Simulation summary

When In3GaAlN5 in R3m is calculated with PET-OMat-S (machine-learned potential), the volume is 14.1 Å³ per atom.
We ran DFT (PBEsol) on RuNiIr in I4mm and found that its lowest optical phonon at the zone centre (negative if imaginary) is 158.9 cm⁻¹, its resistivity from phonons at 300 K (in the basal plane) is 10.11 μΩ cm, its resistivity from phonons at 300 K (along c) is 15.06 μΩ cm, its electron-phonon coupling constant λ is 0.445 and its electrons' mean free path at 300 K is 4.718 nm.
We ran DFT (PBEsol) on Nb3TaMo4 in P4/mmm, #123 (remark: without LO-TO splitting) and found that its highest zone-center phonon frequency is 261 cm⁻¹.
We ran DFT-LDA on GeBi4Te7 in P-3m1, #164 and found that its volume is 31.8 Å³ per atom.